Simulation summary

| Formula | Space group | Case | Theory | Remark | Result |
|---|---|---|---|---|---|
| orthorhombic Ga3Mg4Pd | Pmm2 | (001) surface plane | r2SCAN | - | surface formation energy 0.85 J m⁻² |
| orthorhombic Ge7O16Pb | Immm | - | G0W0 with spin-orbit coupling | - | calculated Eg 3.41 eV |
| orthorhombic CdMgS2 | Pmc2_1 | - | r2SCAN+rVV10 | - | G 18 GPa; Young's modulus 49 GPa |
| tetragonal GeHf2O8Zr | I-42m | (105) surface plane | r2SCAN | - | surface formation energy 1.62 J m⁻² |
| monoclinic Ge4Ta3Y2 | P2_1/c | - | r2SCAN | - | bulk modulus 145 GPa |
| triclinic Ga2S5Se | P1 | - | r2SCAN+rVV10 | no self-trapped carrier was found | energy gain upon hole self-trapping 0.00 eV |
| rhombohedral BaCl6Cs4 | R-3c | (11-20) surface plane | r2SCAN+rVV10 | - | surface formation energy 0.18 J m⁻² |
| monoclinic Bi4HgSe7 | C2/m | - | HSE06 | - | calculated direct band gap 1.05 eV; calculated band gap with SOC 0.39 eV |
| Gd2NiO4 | I4/mmm | - | r2SCAN+U+rVV10 | - | net magnetization 0.00 μB/atom |
| chalcopyrite CdSb2Sn | - | (100) surface plane | r2SCAN+rVV10 | - | surface formation energy 0.57 J m⁻² |
| tetragonal AgAsGa2Se2 | I-4m2 | - | r2SCAN | - | r2SCAN-calculated ε_inf 9.51 |
| monoclinic GeNi4O8Ti | Cm | - | r2SCAN+U | - | volume per atom 10.3 Å³/atom |
| triclinic Ba3O4P2Se4 | P-1 | - | r2SCAN+rVV10 | - | bulk modulus 40 GPa |
| orthorhombic As3Ga5Te3 | Pmm2 | - | the study of doping limits (r2SCAN+rVV10, against HSE06's band edges) | - | CBM energy minus n-type Fermi-level pinning energy 0.16 eV; p-type pinning energy relative to the VBM -0.79 eV |
| Sc10Ga3Sb3 | Pmm2 | - | r2SCAN | - | crystal density 4.85 g/cm^3; formation energy with respect to competing phases -8 meV/atom; cohesion energy 4.34 eV/atom; total density of states (TDOS) at EF 0.63 per eV per atom |
| stannite Cu2HgSnTe4 | - | oxygen at an interstitial site (O_i) | the study of a defect (r2SCAN, against HSE06's band edges) | - | defect formation energy at mid-gap under the most favorable growth conditions 2.02 eV; formation energy of the interstitial with the Fermi level at midgap, referenced to the pure element -0.55 eV |